Calculated properties

DFT (PBEsol) predicts that GaAlNSb (space group Pmc21) has a near-Fermi-level density of states (DOS, window half-width ≈ 0.2 eV) of 0.227 states/eV per atom.